## InGaZnO$_{4}$ in a low-density amorphous state at 5.53 g/cm³, O atom (bonded to 2 In and 2 Zn; 2.86 Å from the defect) at interstitial H (charge -1; as H on metal; nearest metals In at 1.9 Å, In at 2.0 Å, Zn at 2.2 Å, Ga at 3.2 Å and Zn at 3.3 Å)
LAK on r2SCAN geometries results
remark: such values missed their lab check; a learned potential made the glass; usually not the lowest form at this charge
C_Q (e²qQ/h) of ¹⁷O: 2.00 MHz